| crystal | system | functional | result |
|---|---|---|---|
| pre-reactive complex for the protonolysis reaction W(CH$_3$O)$_3$Cl$_2$ + CH$_3$OH → W(CH$_3$O)$_4$Cl + HCl in the gas phase | S = 1/2 | ωB97X-D3(BJ) | interatomic distance R(W-Cl) for the bond cleaved during the reaction 2.36 angstrom; W–Cl Mayer BO (bond cleaved in the reaction) 0.92; interatomic distance R(H-O) for the bond cleaved during the reaction 0.97 angstrom; H–O Mayer BO (bond cleaved in the reaction) 0.92; separation of the tungsten and oxygen atoms between which the reaction forms a bond 2.28 angstrom; Mayer bond order for the tungsten–oxygen bond established in the course of the reaction 0.33 |
| gas-phase ligand-exchange reaction WHCl$_5$ + AlH$_3$ → WH$_2$Cl$_4$ + AlH$_2$Cl | - | ωB97X-D3(BJ) | first reactant's reacting W–Cl bond length 2.28 angstrom; W-Cl Mayer BO (reacting bond, reactant 1) 1.12; Hirshfeld partial charge on the W atom of the first reactant 0.53 e; second reactant's reacting Al–H bond length 1.59 angstrom; Mayer bond order of the second reactant's reacting aluminum–hydrogen bond 0.95; charge on the aluminum centre in the second reactant by Hirshfeld partitioning 0.49 e |
| abstraction WOCl$_4$(g) + GeH$_3$(g) → WOCl$_3$(g) + GeH$_3$Cl(g) | - | ωB97X-D3(BJ) | first reactant's reacting W–Cl bond length 2.28 angstrom; W-Cl Mayer BO (reacting bond, reactant 1) 1.10; Hirshfeld partial charge on the W atom of the first reactant 0.69 e |